Simulation summary

crystal	case	theory	remark	ground-state spin multiplicity
gaseous AlCl(NHMe)⁺	cation of: chloro(methylamido)aluminium	ωB97M-V//ωB97X-D3(BJ)	-	1
gaseous Rh(O)H2⁺	rearranged, cation of: dihydridooxorhodium	ωB97M-V//ωB97X-D3(BJ)	-	3
gaseous MoOBr3⁻	anion of: tribromooxomolybdenum	ωB97M-V//ωB97X-D3(BJ)	-	3
gaseous HfCp2(OMe)⁻	anion of: bis(cyclopentadienyl)(methoxo)hafnium	ωB97M-V//ωB97X-D3(BJ)	more diffuse functions might bind the anion more; the ion is at best metastable	1
gaseous MoH(CO)5⁺	cation of: pentacarbonylhydridomolybdenum	ωB97M-V//ωB97X-D3(BJ)	-	1
gaseous [W(NH2)5]2	-	ωB97M-V//PBE0-D3(BJ)	spin-contaminated; a ground state's spin is unsure	1
gaseous ZrCl2	name: zirconium dichloride	ωB97M-V//ωB97X-D3(BJ)	-	3
gaseous SnMe(CF3)	name: methyl(trifluoromethyl)tin	ωB97M-V//ωB97X-D3(BJ)	-	1